First-principles data

Task: estimate the PET-MAD-S 1.6 (machine-learned potential) result for Zr2MoN3 (space group P-3m1).
Answer: energy of formation -1.39 eV per atom